Simulation summary

Q: What does PBEsol give for beryllium oxide (BeO) [P42/mnm] (+1% strain applied along the [110] axis)?
A: The lowest Γ-point phonon frequency excluding acoustic modes (imaginary reported as negative) is 182.2 cm⁻¹.

Q: What does PET-MAD-S 1.6 (machine-learned potential) give for the Ta-Pt compound TaPt5 [Cmmm]?
A: The lowest Γ-point phonon frequency excluding acoustic modes (imaginary reported as negative) is 86.70 cm⁻¹.